We ran r²SCAN on BaPdPtGa (space group R3m, #160) and found that its average Ba Bader charge is 1.29 e, its average Pd Bader charge is -0.60 e, its average Pt Bader charge is -1.09 e and its average Ga Bader charge is 0.41 e.